compound	space group	functional	remark	result
CdPd₂PtO₆	Cmmm	r²SCAN	-	L* value 73; a* (CIELAB colour) -1; CIELAB b* 7; chroma C* 7
Cs₂CeInCl₆	Pmmn	r2SCAN+U	-	mean Bader basin volume V_Bader of Cs 41.1 Å^3; mean Bader basin volume V_Bader of Ce 19.8 Å^3; mean Bader basin volume V_Bader of In 31.2 Å^3; mean Bader basin volume V_Bader of Cl 36.5 Å^3
Li2PmYS4	P2/m	r²SCAN	-	electron effective mass m_e* at 2° from c 0.48 m_e; effective electron mass in the b direction 0.49 m_e; effective mass of electrons at an angle of 2° to the normal of the (100) plane 0.59 m_e
CsHgTe₂	Cccm	r2SCAN+rVV10	-	abs. cross section per particle volume (small sphere in water, 400–700 nm) 11 μm²/μm³; abs. cross section per particle volume (small sphere in water, 700–1350 nm) 5.8 μm²/μm³
Cu₂In₂SiS₆	Cc	r²SCAN	-	electron effective mass at 9° from [101̄] 0.21 m_e; electron effective mass at 9° from [101] 0.25 m_e; effective electron mass in the b direction 0.26 m_e
Na4PuO4(OH)3·2H2O	P-1	HSE06	-	computed smallest direct band-gap energy E_g,dir 3.70 eV
AgGaCr₂O₈·2H₂O	P1̄	r²SCAN	-	density of states effective mass for electrons 4.8 m_e; 300 K effective density of conduction-band states N_C 2.6e+20 per cm³; energy separation between the two lowest conduction bands 0.20 eV; m_h 13 m_e; DOS effective mass m*_DOS (holes) 10 m_e; effective DOS N_v (T = 300 K) 8.3e+20 per cm³
Ca₂ZnBiSb	Cmc2₁	r2SCAN+rVV10	-	shear modulus of elasticity 26.1 GPa; modulus of elasticity in tension 64.4 GPa; negative ratio of transverse to axial strain 0.24; calculated density 5.59 g cm⁻³; inverse volume compressibility 38.1 GPa; universal anisotropy 0.74
BaCa₂Pd₉	R3̄m	r²SCAN	metallic, and in good metals electrons carry most of the heat	K/G 2.91; longitudinal elastic wave velocity (v_l) 4.30 km s⁻¹; shear sound velocity 2.09 km s⁻¹; Debye sound velocity v_D 2.34 km s⁻¹; Debye temperature T_D 262 K; amorphous limit of the lattice thermal conductivity 0.66 W m⁻¹ K⁻¹
PbBi₆O₁₂	R3̄	r²SCAN	-	net spin moment 0.10 μB/atom
SrRhP	P2₁3	r²SCAN	-	ε_1 at 633 nm 3.6; optical dielectric constant (imaginary part, 633 nm) 17
Al(SeO₄)F	C2/c	r²SCAN	-	minimum Se–O interatomic distance 1.63 Å; minimum Al–F interatomic distance 1.81 Å
PdCrBr₆	C2/m	HSE06	-	computed smallest direct band-gap energy E_g,dir 1.37 eV
Cs₂CrCl₂F₄	I4/mmm	HSE06	-	computed band gap 2.39 eV
Sr₂InGa₂	C2/m	r²SCAN	-	number of electrons in occupied 4p states per Ga atom 2.7; Ga 4p-band center vs. E_F (occupied states) -1.70 eV
CsBa2NpO5	Immm	r2SCAN+U	-	mean atomic volume 20.2 Å3/atom